Computed values

According to HSE06 on r²SCAN geometries, an H atom (neighbours Ga at 1.72 Å (which has 4 O), Zn at 1.78 Å (3 O); nearest O at 2.64 and 2.66 Å) at an O vacancy holding one H (charge +1; as H on metal; the missing O was bonded to 1 Ga and 3 Zn; nearest metals Ga at 1.9 Å, Zn at 2.1 Å, Zn at 2.7 Å, Zn at 3.3 Å and Zn at 3.4 Å) in amorphous InGaZnO4 of low density (5.53 g/cm³) (remark: such values missed their lab check, which had only other elements; a learned potential made the glass; the sign means little, as η is near 1) has a quadrupole coupling C_Q of ²H of -0.037 MHz and a field-gradient asymmetry η of 0.89.